DFT results

O vacancy in the near-interface region of SiO2 on strained Si0.75Ge0.25(110) (matched to Si), 3.4 Å from interface 2 in a-SiO2, coordinated by 2 Si by hybrid DFT (HSE06) (remark: one site in one model; the carrier is trapped on other atoms nearby; its rebonding leaves an atom further out short of a bond; this method missed its lab check) => isotropic Si-29 hyperfine coupling of the atom with the most spin (charge state +1) -242.6 MHz
an O vacancy near the interface of HfO2/SiO2 on Si(110), 1.9 Å into the amorphous SiO2 from interface 1, the upper (110) face of Si against SiO2, at a site bonded to 2 Si by hybrid DFT (HSE06) (remark: one site in one model; this method missed its lab check) => isotropic Si-29 hyperfine coupling of the atom with the most spin (charge state +1) -978.5 MHz